Calculated properties

| crystal | system | theory | remark | result |
|---|---|---|---|---|
| otherwise H-passivated Si(001)-2×1 surface with non-rebonded SB steps | reaction C2H2(g) → C2H2* (addition to dangling bonds; one C atom bonds to each site) at two neighbouring atoms of a step's edge (bare Si and bare Si), 4.73 nm² surface cell | r2SCAN+rVV10 | this method missed its lab check on barriers; a spin crossing wasn't calculated | barrier height referenced to the adsorbed state 0.04 eV; apparent barrier referenced to separated reactants -0.95 eV; ΔE‡_rev 2.39 eV; E_a,overall (largest energy increase from any state to a later one) 0.04 eV |
| low-cristobalite SiO2(101) with 4.9 single silanol groups per square nanometre | reaction O-SiMe3* + H → O-SiMe2* + CH4 (ligand's removal by a hydrogen atom; following O-H* + SiMe3(NMe2) → O-SiMe3* + HNMe2; the grafted Si is bonded to one O of the surface), 1.63 nm² surface cell | rev-vdW-DF2//r2SCAN+rVV10 | not checked against measurements; a lower path may exist | barrier height referenced to the adsorbed state 0.69 eV; apparent barrier referenced to separated reactants 0.67 eV; E_a,rev (from adsorbed products) 1.57 eV |